Calculated properties

Task: estimate the rev-vdW-DF2 result for ReMo₃S₅Te₂Se (Pm).
Answer: volume 19.9 Å³ per atom

Task: estimate the EAM (force field) result for PdNi(100) surface (C2/m, No. 12) (17.4 Å thick layer).
Answer: surface energy 1.55 J/m²